Calculated properties

Calculations on Rh4Zn2InGa in P4/mmm with DFT (r2SCAN) yield an interband ε<sub>2</sub> at 0.5 eV of 16, an interband ε<sub>2</sub> at 0.75 eV of 14, an interband ε<sub>2</sub> at 1 eV of 15, an interband ε<sub>2</sub> at 1.25 eV of 16, an interband ε<sub>2</sub> at 1.5 eV of 18 and an interband ε<sub>2</sub> at 2 eV of 18.

Calculations on Ti6GaC4 in Cmcm with DFT (r2SCAN) yield an interband ε<sub>2</sub> at 3 eV of 16 and an interband ε<sub>2</sub> at 5 eV of 10.

With DFT (r2SCAN), we obtain for tetragonal MgPd<sub>6</sub>Al in P4/mmm, No. 123 an interband ε<sub>2</sub> at 3 eV of 10 and an interband ε<sub>2</sub> at 5 eV of 5.0.

Calculations on hexagonal WH in P6<sub>3</sub>/mmc, No. 194 with DFT (r2SCAN) yield an interband ε<sub>2</sub> at 0.5 eV of 36, an interband ε<sub>2</sub> at 0.75 eV of 33, an interband ε<sub>2</sub> at 1 eV of 23, an interband ε<sub>2</sub> at 1.25 eV of 18, an interband ε<sub>2</sub> at 1.5 eV of 16 and an interband ε<sub>2</sub> at 2 eV of 15.

Calculations on La3Ir2Pd2Si4 in Immm with DFT (r2SCAN) yield an interband ε<sub>2</sub> at 0.5 eV of 44, an interband ε<sub>2</sub> at 0.75 eV of 39, an interband ε<sub>2</sub> at 1 eV of 29, an interband ε<sub>2</sub> at 1.25 eV of 17, an interband ε<sub>2</sub> at 1.5 eV of 16 and an interband ε<sub>2</sub> at 2 eV of 13.

With DFT (r2SCAN), we obtain for tetragonal LaScMgGe<sub>2</sub> in I-4m2, No. 119 an interband ε<sub>2</sub> at 3 eV of 11 and an interband ε<sub>2</sub> at 5 eV of 9.0.

Calculations on hexagonal Y<sub>2</sub>CTe in P6<sub>3</sub>/mmc, No. 194 with DFT (r2SCAN) yield an interband ε<sub>2</sub> at 3 eV of 4.8 and an interband ε<sub>2</sub> at 5 eV of 9.4.

With DFT (r2SCAN), we obtain for CsCl-type ZrCu an interband ε<sub>2</sub> at 3 eV of 9.9 and an interband ε<sub>2</sub> at 5 eV of 8.4.

Calculations on tetragonal Ni<sub>5</sub>SbP in P4/mmm, No. 123 with DFT (r2SCAN) yield an interband ε<sub>2</sub> at 3 eV of 11 and an interband ε<sub>2</sub> at 5 eV of 8.3.

Calculations on L12 Zr<sub>3</sub>Al with DFT (r2SCAN) yield an interband ε<sub>2</sub> at 3 eV of 15 and an interband ε<sub>2</sub> at 5 eV of 5.7.

Calculations on orthorhombic Hf<sub>3</sub>TaN in Pmn2<sub>1</sub>, No. 31 with DFT (r2SCAN) yield an interband ε<sub>2</sub> at 3 eV of 14 and an interband ε<sub>2</sub> at 5 eV of 7.3.

With DFT (r2SCAN), we obtain for monoclinic Y<sub>2</sub>Mg<sub>3</sub>Rh<sub>2</sub> in C2/m, No. 12 an interband ε<sub>2</sub> at 3 eV of 11 and an interband ε<sub>2</sub> at 5 eV of 5.8.

Calculations on Ca2NiRhGe4 in Amm2 with DFT (r2SCAN) yield an interband ε<sub>2</sub> at 3 eV of 12 and an interband ε<sub>2</sub> at 5 eV of 8.8.

With DFT (r2SCAN), we obtain for rhombohedral Ta<sub>4</sub>WC<sub>5</sub> in R-3m, No. 166 an interband ε<sub>2</sub> at 3 eV of 6.8 and an interband ε<sub>2</sub> at 5 eV of 13.

With DFT (r2SCAN), we obtain for Hf<sub>2</sub>InC MAX phase in P6<sub>3</sub>/mmc, No. 194 an interband ε<sub>2</sub> at 3 eV of 12 and an interband ε<sub>2</sub> at 5 eV of 9.1.

Calculations on orthorhombic Pd<sub>5</sub>AuSn<sub>4</sub> in Immm, No. 71 with DFT (r2SCAN) yield an interband ε<sub>2</sub> at 0.5 eV of 92, an interband ε<sub>2</sub> at 0.75 eV of 51, an interband ε<sub>2</sub> at 1 eV of 31, an interband ε<sub>2</sub> at 1.25 eV of 25, an interband ε<sub>2</sub> at 1.5 eV of 20 and an interband ε<sub>2</sub> at 2 eV of 14.